First-principles data

## MnPtNi2 (Pmm2), -0.8% biaxial strain in the (010) plane
DFT (PBE) results
density of states within about 0.2 eV of the Fermi energy: 0.881 states/eV per atom
spin polarization near the Fermi level: 2.90 %
maximum spin magnetic moment on a single atom: 3.404 μB
strain energy per atom: 1.218 meV/atom
mean in-plane stress (negative in compression): -2.042 GPa

## Ca2MnFeSi2 (P-4m2), +2.25% shear strain between [001] and [100]
DFT (PBEsol) results
density of states within about 0.2 eV of the Fermi energy: 0.648 states/eV per atom
spin polarization near the Fermi level: -12.81 %
maximum spin magnetic moment on a single atom: 2.064 μB
strain energy per atom: 1.308 meV/atom
shear stress: 0.985 GPa

## MoReS2Se2 (P-6m2), +1% biaxial strain in the (0001) plane, other dimensions held
r2SCAN+D3(BJ) results
density of states within about 0.2 eV of the Fermi energy: 0.556 states/eV per atom
strain energy per atom: 1.996 meV/atom
mean in-plane stress (negative in compression): 1.649 GPa

## C1 N1 Nb1 Ta1 (Cm), -1.2% uniaxial deformation along [100]
optB88-vdW results
density of states within about 0.2 eV of the Fermi energy: 0.512 states/eV per atom
Fermi velocity averaged over the Fermi surface: 3.383 10⁵ m/s
strain energy per atom: 2.088 meV/atom
uniaxial normal stress (compression negative): -5.038 GPa

## Al1 Cd1 Co1 Ru1 (P4mm)
revPBE results
density of states within about 0.2 eV of the Fermi energy: 1.004 states/eV per atom
Fermi velocity averaged over the Fermi surface: 2.894 10⁵ m/s
spin polarization near the Fermi level: -47.92 %
maximum spin magnetic moment on a single atom: 0.915 μB

## HfW (Cmmm)
DFT-LDA results
density of states within about 0.2 eV of the Fermi energy: 1.121 states/eV per atom
Fermi velocity averaged over the Fermi surface: 5.371 10⁵ m/s

## nickel monoboride (Cmcm), +1.5% uniaxial deformation along [001]
r2SCAN+rVV10 results
density of states within about 0.2 eV of the Fermi energy: 0.264 states/eV per atom
Fermi velocity averaged over the Fermi surface: 5.230 10⁵ m/s
strain energy per atom: 1.617 meV/atom
uniaxial normal stress (compression negative): 4.497 GPa

## ordered Ga0.5Al0.5Bi (P3m1), -4.5% uniaxial deformation along [0001]
r2SCAN+D3(BJ) results
density of states within about 0.2 eV of the Fermi energy: 0.041 states/eV per atom

## ScIrSi3 (I4mm), on the lattice of LaIrSi3
DFT-LDA results
density of states within about 0.2 eV of the Fermi energy: 0.318 states/eV per atom

## vanadium diselenide, free-standing 2D crystal
DFT (PBEsol) results
density of states within about 0.2 eV of the Fermi energy: 0.655 states/eV per atom
spin polarization near the Fermi level: -14.80 %
maximum spin magnetic moment on a single atom: 0.379 μB

## Zr2Nb3C2N3 (I4mm), -3% biaxial strain in the (100) plane
DFT (PBE) results
density of states within about 0.2 eV of the Fermi energy: 0.400 states/eV per atom
strain energy per atom: 34.52 meV/atom
mean in-plane stress (negative in compression): -16.72 GPa

## Zr3CN (R3c), +3.6% biaxial strain in the (0001) plane
DFT-LDA results
density of states within about 0.2 eV of the Fermi energy: 0.786 states/eV per atom
strain energy per atom: 45.03 meV/atom
mean in-plane stress (negative in compression): 13.34 GPa

## SnCuO2 (P4mm)
r2SCAN+rVV10 results
density of states within about 0.2 eV of the Fermi energy: 0.333 states/eV per atom
Fermi velocity averaged over the Fermi surface: 4.011 10⁵ m/s

## Ag4 As1 Sb1 Sr1 (R3m)
PBE+D4 results
density of states within about 0.2 eV of the Fermi energy: 0.145 states/eV per atom

## SnMoS2Se2 (P3m1), +1.6% biaxial strain in the (0001) plane, other dimensions held
DFT-LDA results
density of states within about 0.2 eV of the Fermi energy: 0.259 states/eV per atom
strain energy per atom: 5.582 meV/atom
mean in-plane stress (negative in compression): 2.829 GPa

## Al1 Cr1 Cu1 In1 (P4mm)
DFT-LDA results
remark: not the ground state
density of states within about 0.2 eV of the Fermi energy: 0.556 states/eV per atom
Fermi velocity averaged over the Fermi surface: 3.596 10⁵ m/s
spin polarization near the Fermi level: -14.23 %
maximum spin magnetic moment on a single atom: 2.085 μB

## zinc-blende niobium nitride (F-43m)
DFT (PBE) results
density of states within about 0.2 eV of the Fermi energy: 0.706 states/eV per atom
Fermi velocity averaged over the Fermi surface: 3.640 10⁵ m/s

## Pt2Pd2GeSi3 (Pm), at 20 GPa
optB88-vdW results
density of states within about 0.2 eV of the Fermi energy: 0.230 states/eV per atom

## Al3 N1 Rh1 (Pm-3m), lattice parameters set to Fe3RhN values
DFT (PBEsol) results
density of states within about 0.2 eV of the Fermi energy: 0.275 states/eV per atom

## Pt3 S1 Se4 Te1 (Cm)
r2SCAN+D3(BJ) results
density of states within about 0.2 eV of the Fermi energy: 0.130 states/eV per atom

## Pt1 Si4 Ti1 Zr2 (Pm), -1% (100) biaxial strain
r2SCAN meta-GGA results
density of states within about 0.2 eV of the Fermi energy: 0.388 states/eV per atom
strain energy per atom: 2.357 meV/atom
mean in-plane stress (negative in compression): -2.254 GPa

## C1 Si2 Sn1 (Pmm2)
DFT (PBEsol) results
density of states within about 0.2 eV of the Fermi energy: 0.250 states/eV per atom
Fermi velocity averaged over the Fermi surface: 8.419 10⁵ m/s

## Ta5 W3 (P2/m)
r2SCAN meta-GGA results
density of states within about 0.2 eV of the Fermi energy: 0.733 states/eV per atom

## As2 Au1 Ba2 Pt1 (P-6m2), +1.5% biaxial strain parallel to (11-20), zero out-of-plane strain
DFT (PBEsol) results
density of states within about 0.2 eV of the Fermi energy: 0.362 states/eV per atom